a GeTe(11-20) (R3m)/Y2O3(110) (Ia-3) heterostructure was studied in r2SCAN+rVV10 with HSE06 band edges, where its valence offset (film less substrate) equals 3.31 eV and its conduction offset (film less substrate) equals -1.66 eV.
a La2O2Se(0001) (P-3m1)/TiS2(0001) (P-3m1) heterostructure was studied in r2SCAN+rVV10 with HSE06 band edges, where its valence offset (film less substrate) equals -0.0520 eV and its conduction offset (film less substrate) equals 2.59 eV.
a Bi4O7(010) (P-1)/Ag3PSe4(010) (Pmn21) heterostructure was studied in r2SCAN+rVV10 with HSE06 band edges, where its valence offset (film less substrate) equals -0.875 eV and its conduction offset (film less substrate) equals -0.112 eV.
a CuAlSe2(110) (I-42d)/Ge(110) (Fd-3m) heterostructure was studied in r2SCAN+rVV10 with HSE06 band edges, where its valence offset (film less substrate) equals -1.34 eV and its conduction offset (film less substrate) equals 0.296 eV.
I4/mmm Ba2SnO4(001) on Fm-3m CaS(100) was studied in r2SCAN+rVV10 with HSE06 band edges, where its valence offset (film less substrate) equals -1.62 eV and its conduction offset (film less substrate) equals -0.593 eV.
a HfGeO4(001) (I41/a)/ZnSiO3(110) (C2/c) heterostructure was studied in r2SCAN+rVV10 with HSE06 band edges, where its valence offset (film less substrate) equals 0.428 eV and its conduction offset (film less substrate) equals 1.12 eV.
a SmSI(0001) (R-3m)/Ge(111) (Fd-3m) heterostructure was studied in r2SCAN+rVV10 with HSE06 band edges (remark: 4f levels left out), where its valence offset (film less substrate) equals -2.21 eV and its conduction offset (film less substrate) equals 0.291 eV.
a HfO2(100) (P42/nmc)/Gd2Sn2O7(110) (Fd-3m) heterostructure, lattice match 2 was studied in r2SCAN+rVV10 with HSE06 band edges (remark: 4f levels left out), where its valence offset (film less substrate) equals 0.289 eV and its conduction offset (film less substrate) equals 2.04 eV.